Calculated properties

BaTi₄O₉ (space group Pmmn, #59) by r2SCAN => root mean square displacement (RMSD) of O along the crystallographic a axis at 298 K 0.092 Å, rms displacement of O along the b axis at 298 K 0.084 Å, rms vibrational amplitude of oxygen in the c direction at 298 K 0.083 Å
Gd₂Zn(SO₄)₂(TeO₃)₂ (space group P1̄, #2) by r2SCAN => E_above_hull 0.0 meV atom⁻¹, atomisation energy per atom 4.90 eV/atom, density 5.25 g/cc, ΔEf with SOC -2.047 eV/atom
ordered Cr₂Se₁.₅S₁.₅ (space group R3, #146) by r2SCAN => Cr root mean square displacement (1D RMSD) at 298 K 0.076 Å, Se root mean square displacement (1D RMSD) at 298 K 0.078 Å, S root mean square displacement (1D RMSD) at 298 K 0.079 Å
Ti₃SnO₈ (space group P2, #3), p-type transport by r²SCAN with spin–orbit coupling => max. power factor/τ (T = 300 K) 14 ×10¹⁰ W/(m K² s), max. power factor/τ (T = 600 K) 24 ×10¹⁰ W/(m K² s), max. power factor/τ (T = 900 K) 27 ×10¹⁰ W/(m K² s)